Calculated properties

## HfO2: polar orthorhombic HfO2 with 1 O and 2 Ti added, and 2 Hf removed, in charge state −2, structure b21928
PBEsol results
energy from the start: -0.28 eV

## Si: silicon with 1 Al added and 3 Si removed, in charge state +1, structure bc3058
PBEsol results
energy from the start: 0.55 eV

## α-quartz SiO2 with 1 extra F, 2 extra Ge, 2 extra O and 2 missing Si (charge state −1, configuration 584487)
PBEsol results
energy from the start: -1.39 eV